Crystal, Space group, System, Theory, Remark, Result
monoclinic CsGaSe2, "C2, no. 5", -, DD-r2SCANH, -, computed largest eigenvalue gap in the neighborhood of the Fermi level 4.503 eV; computed HOMO-LUMO energy gap ΔEHL 4.503 eV
(110) tetragonal NbRh8 surface, "I4/mmm, no. 139", 11.4 Å film, LDA, -, computed band gap 0.0 eV
orthorhombic Sc5AlN6, "Cmmm, no. 65", "neutral scandium vacancy (site 2 of 3), 24-atom cell", r2SCAN+rVV10, "doubtful: the moment doesn't fit the electron count, so bands are partly filled on this k-mesh", total spin magnetic moment of the cell 1.656 μ_B; maximum atom-resolved spin moment 0.321 μ_B
(101) tetragonal CaWO4 surface, -, 14.2 Å film, MACE-MPA-0 (machine-learned potential), -, surface energy 0.6 J/m2
tetragonal RbTlClBr, "P4/mmm, no. 123", "neutral native rubidium interstitial, 32-atom cell", PBEsol, "doubtful: the moment doesn't fit the electron count, so bands are partly filled on this k-mesh", total spin magnetic moment of the cell 0.750 μ_B; maximum atom-resolved spin moment 0.070 μ_B
Mn3Co2Te6, R-3, -, PBEsol, -, formation energy -0.1 eV/atom
half-Heusler HoPdBi, -, -, PBEsol, -, DOS within ~0.2 eV of EF 2.625 states/eV per atom; average band velocity magnitude at EF 0.758 10⁵ m/s; spin polarization P close to the Fermi level -88.72 %; maximum atom-resolved spin moment 3.626 μ_B
orthorhombic In4PAsSb2, "Amm2, no. 38", -, PBEsol+D3, -, volume 31 Å^3/atom
trigonal Cd6S2Se3Te, "P3m1, no. 156", "indium-for-cadmium substitution (site 3 of 6), 1 in 24", PBEsol, -, unit-cell parameter a 4.297 angstrom; cell length c 21.08 angstrom; mean dopant-site bond length (CN = 4) 2.660 angstrom; relative variation of the volume per atom 0.747 %
hexagonal Co2Al5, "P6_3/mmc, no. 194", "neutral aluminum-on-cobalt antisite defect (6-fold site), 28-atom cell, Co-rich", LAK, doubtful: it includes the strain energy of another functional's geometry, defect formation energy 3.8 eV
(110) tetragonal Mg4Sc5Al surface, "P4/mmm, no. 123", 5.0 Å film, HISS, -, DOS within ~0.2 eV of EF 0.883 states/eV per atom
(100) tetragonal Sr2CuGaO3S surface, "P4/nmm, no. 129", 5.8 Å film, r²SCAN, -, mean nearest-neighbour (NN) spacing 2.126 angstrom; z_max − z_min of the slab's atomic positions 4.365 angstrom; shortest nearest-neighbor distance 1.822 angstrom
orthorhombic Ba2Y2TeSe3H2, "Fmmm, no. 69", -, r²SCAN, -, computed band gap 1.6 eV
YMn2GeSi, -, "(100) surface slab, about 8 Å thick, with Fe for the outermost Mn", HSE06, -, DOS within ~0.2 eV of EF 0.428 states/eV per atom; spin polarization P close to the Fermi level 18.46 %; maximum atom-resolved spin moment 3.443 μ_B
tetragonal Ta2NbW5, "P-4m2, no. 115", "scandium-for-niobium substitution, 1 in 4", HSE06, -, substitution energy 1.4 eV
monoclinic Ti3Ta2Nb2Ru7, "Pm, no. 6", "neutral ruthenium vacancy (site 3 of 7), 28-atom cell, from the pure elements", PET-OMAD-S (machine-learned potential), -, defect formation energy 2.3 eV